Computed values

Task: estimate the r2SCAN meta-GGA result for Pd5InAs (P4/mmm, #123).
Answer: magnetic moment per atom 0.00 μB/atom

Q: What does HSEsol give for K2BaSiS4 (I-42m)?
A: The magnetic moment per atom is 0.00 μB/atom.

Task: estimate the r2SCAN meta-GGA result for CsW2O6 (Fd-3m).
Answer: magnetic moment per atom 0.11 μB/atom

Task: estimate the r2SCAN+rVV10 result for Ba2AsF (R-3m, #166).
Answer: magnetic moment per atom 0.00 μB/atom